Simulation summary

Zn at the Fe position in L12 FeNi3 (space group Pm-3m) (substitution level 1/8) was studied in PBEsol, where its D(E) averaged from about 0.4 eV below to about 0.4 eV above E_F equals 0.822 states/eV per atom, its spin polarisation of the electronic states near the Fermi level equals -53.10 %, its net spin magnetic moment per cell equals 33.64 μB and its maximum atom-resolved spin moment equals 2.855 μB.